Simulation summary

ordered Sn0.25Si0.75 (P2/m, monoclinic), (100) slab, 5.7 Å slab, dangling bonds saturated with H by DFT (r2SCAN) -> electron affinity 3.49 eV
Nb3As (Pm-3n), Ge substituting for As, 25% Ge by rev-vdW-DF2 -> density of electronic states g(E) within roughly 0.4 eV on either side of the Fermi level 0.851 states/eV per atom
tin sulfide (SnS2) (I-42d, tetragonal), (110) slab, d_slab = 9.5 Å by DFT (LDA) -> surface energy per unit area 0.70 J/m^2
alpha-Ti (P63/mmc), (10-10) surface, 12.7 Å film by DFT (PBE) -> surface energy per unit area 2.05 J/m^2 [measured: Ti (P63/mmc): mean surface energy 1.7 J/m²]
zinc-blende ZnS, (110) slab, d_slab = 3.9 Å by DFT (PBE) -> computed direct gap Eg,dir 2.804 eV [measured: bulk ZnS (zincblende, F-43m): band gap 3.66 eV (300 K, direct)]
yttrium scandium nitride (YScN2), slab cut parallel to the (100) plane, ~8 Å thick ({110} of the parent cubic lattice), outermost Y replaced by In by DFT (PBE) -> workfunction 4.44 eV
Cd2AgCCl (Pm, monoclinic), neutral V(Cl), 30-atom host supercell, chemical potentials taken from the elemental phases by DFT (LDA) (remark: doubtful: it includes the strain energy of another functional's geometry) -> formation energy E_f 2.66 eV
Zr2Ti3Nb intermetallic (P-6m2, hexagonal) by LDA (VWN) -> computed energy gap 0.00 eV
tantalum molybdenum selenide (TaMoSe4) (Cm, monoclinic), 2D slab, 2 monolayers by DFT (PBEsol) -> density of electronic states g(E) within roughly 0.2 eV on either side of the Fermi level 0.585 states/eV per atom
titanium niobium vanadium oxide (Ti2NbVO8) (P1, triclinic), Co(Ti) (site 2 of 2), sublattice concentration 1/6 by revPBE (remark: doubtful: it includes the strain energy of another functional's geometry) -> substitutional energy 5.82 eV
ordered Hf0.5Ti0.5O2 (Pmc21, orthorhombic), neutral Hf(i), periodic cell with 24 atoms by r²SCAN+rVV10 -> net spin magnetisation per cell 0.000 Bohr magnetons, max. atomic spin moment ms 0.393 Bohr magnetons
PbBr2 (Cmce), sheet, 1 layer by rev-vdW-DF2 -> mean nearest-neighbor separation 3.057 Å, thickness between the outermost atoms 3.418 Å, cell parameter a 4.390 Å
rock-salt TlBr, (001) slab, d_slab = 6.8 Å by PBE+rVV10L -> E_vac − E_VBM 5.51 eV
RuSn2 intermetallic (I4/mcm, tetragonal), (101) slab, d_slab = 10.6 Å by DFT (PBEsol) -> workfunction 4.49 eV
BiPd intermetallic (P63/mmc, hexagonal), (11-20) slab, d_slab = 8.6 Å by WC -> density of electronic states g(E) within roughly 0.2 eV on either side of the Fermi level 0.540 states/eV per atom
PtSeTe (P3m1), neutral Pt-on-Se antisite, 27-atom cell by SCAN -> density of electronic states g(E) within roughly 0.4 eV on either side of the Fermi level 0.246 states/eV per atom